Calculated properties

PtPBr (space group P3m1), neutral P vacancy, 27-atom cell, from the pure elements; PBE+rVV10L (remark: doubtful: it includes the strain energy of another functional's geometry); defect formation energy 2.19 eV
BiTeI (space group #156), V_Bi[0] defect, 27-atom cell, from the pure elements; PBE+D3 (remark: doubtful: it includes the strain energy of another functional's geometry); defect formation energy 3.31 eV
fluorite-type CoSi2 (space group #225), Si_Co[0] defect, 24-atom cell, Si-rich; DFT (r2SCAN) (remark: doubtful: it includes the strain energy of another functional's geometry); defect formation energy 1.07 eV
KSnP (space group P63mc), neutral Sn vacancy, 24-atom cell, from the pure elements; DFT (r2SCAN); defect formation energy 2.79 eV
Ti4CN3 (space group #65), V_N[0] defect (site 2 of 2), 32-atom cell, from the pure elements; MACE-MPA-0 (machine-learned potential); defect formation energy 2.66 eV
Fe2Co3 (space group #139), V_Co[0] defect (8-fold site), 25-atom cell, Fe-rich; MACE-MPA-0 (machine-learned potential); defect formation energy 1.62 eV
Hf3C2N (space group #139), C_N[0] defect, 30-atom cell, from the pure elements; PET-OMAD-S (machine-learned potential); defect formation energy 1.95 eV
YSc2Al3N6 (space group #12), V_N[0] defect (site 2 of 2), 36-atom cell, from the pure elements; vdW-DF (remark: doubtful: it includes the strain energy of another functional's geometry); defect formation energy 4.25 eV
GaAl5As6 (space group Cm), neutral As vacancy (site 4 of 6), 36-atom cell, from the pure elements; DFT (r2SCAN) (remark: doubtful); defect formation energy 4.02 eV
Ta2VC3 (space group #164), H_i[0] defect, 24-atom cell, from the pure elements; DFT (PBE); defect formation energy 1.14 eV
In2Al3AsSb4 (space group #8), Sb_Al[0] defect (site 2 of 3), 30-atom cell, from the pure elements; DFT (PBE); defect formation energy 1.57 eV
Mg3ZnO4 (space group P-6m2), neutral Zn-on-Mg antisite (site 1 of 2), 32-atom cell, from the pure elements; DFT-LDA (remark: doubtful: it includes the strain energy of another functional's geometry); defect formation energy 2.49 eV
SnSi5Ge6 (space group #8), V_Ge[0] defect (site 4 of 6), 36-atom cell, from the pure elements; MACE-MPA-0 (machine-learned potential); defect formation energy 1.87 eV
In3GaTe2Se2 (space group #156), In_Te[0] defect (next to 3 In), 32-atom cell, from the pure elements; PBE+D3 (remark: doubtful: it includes the strain energy of another functional's geometry); defect formation energy 1.62 eV
D03-ordered Fe3Al, Fe_Al[0] defect, 32-atom cell, Fe-rich; MACE-MPA-0 (machine-learned potential); defect formation energy 0.04 eV
Pt4TeS3Se4 (space group #143), V_Se[0] defect (site 1 of 2), 36-atom cell, from the pure elements; rev-vdW-DF2 (remark: doubtful: it includes the strain energy of another functional's geometry); defect formation energy 1.89 eV
Ge5SiN8 (space group #6), V_Ge[0] defect (site 3 of 5), 28-atom cell, from the pure elements; DFT (PBEsol); defect formation energy 9.53 eV
1T-PtTe2, V_Pt[0] defect, 27-atom cell, Pt-rich; DFT (PBE) (remark: doubtful: it includes the strain energy of another functional's geometry); defect formation energy 1.47 eV
Hf5Ga3 (space group P63/mcm), neutral Hf vacancy (15-fold site), 32-atom cell, Ga-rich; DFT (PBEsol); defect formation energy 2.90 eV
Ga2Al2GeO8 (space group C2/m), neutral O vacancy (next to 2 Al and 1 Ge), 26-atom cell, from the pure elements; r2SCAN+D3(BJ)-ATM (remark: doubtful: it includes the strain energy of another functional's geometry); defect formation energy 5.86 eV
MnPt2Ni9 (space group P2/m), neutral Ni vacancy (site 1 of 4), 24-atom cell, from the pure elements; DFT (PBEsol); defect formation energy 1.59 eV
In4AlAs5 (space group Cm), neutral As-on-In antisite (site 3 of 4), 30-atom cell, from the pure elements; DFT (PBE); defect formation energy 1.52 eV
Heusler MnNi2Si, V_Mn[0] defect, 32-atom cell, from the pure elements; DFT (PBEsol); defect formation energy 0.43 eV
MoSi4C5 (space group #156), V_Si[0] defect (site 1 of 4), 40-atom cell, from the pure elements; DFT (PBE); defect formation energy 4.98 eV